| formula | symmetry | case | method | result |
|---|---|---|---|---|
| Ti2AlC | P63/mmc | La on Al's site | DFT (r2SCAN) | La Bader charge 0.14 e; local magnetic moment on La 0 Bohr magnetons; relaxation volume 10.4 Å^3; shortest lanthanum-titanium distance 2.94 Å; shortest lanthanum-aluminum distance 3.21 Å |
| hafnium nitride (HfN) | Fm3̄m | lanthanum diffusion by exchange with a vacancy, on Hf's site, paired with a vacancy of Hf | DFT (r2SCAN) | lanthanum Bader net charge in the minimum-energy state 1.35 e; μ(La) in the lowest-energy state 0 Bohr magnetons; ground-state relaxation volume 8.3 Å^3; d_min(La-N) in the lowest-energy configuration 2.43 Å |